Q: What does LAK on r2SCAN geometries give for an O atom (bonded to 3 In and 1 Zn; 2.65 Å from the defect) at an O vacancy holding one H (charge +1; as H on metal; the missing O was bonded to 2 In and 2 Zn; nearest metals In at 2.2 Å, Zn at 2.3 Å, Zn at 3.2 Å, In at 3.3 Å and Ga at 3.5 Å) in InGaZnO4 in a low-density amorphous state at 5.24 g/cm³ (remark: such values missed their lab check; a learned potential made the glass; includes a lasting rearrangement of the glass; the sign means little, as η is near 1)?
A: The ¹⁷O QCC (C_Q) is 1.57 MHz.